Calculated properties

According to r²SCAN, K2CdBr2Cl2 (C2/m) (remark: doubtful: the cell and its end members may not have kept one structure) has a formation energy referenced to the C2/m phases of K2CdBr4 and K2CdCl4 of 4.190 meV atom⁻¹.